Calculated properties

decomposition of surface-bound MoO(CH$_3$)Cl$_2$ to surface-bound Mo(CH$_3$)Cl$_2$ and oxygen adatom on Mo(110) by rev-vdW-DF2 (remark: an earlier saddle may be higher; further bonds break past the saddle) -> Mo-O distance in the transition state (breaking bond) 2.85 Å, magnitude of the transition state's imaginary frequency (rigid slab) 16 cm-1, net Bader charge on the adsorbate in the transition state -2.10 e, zero-point correction to the forward barrier -0.04 eV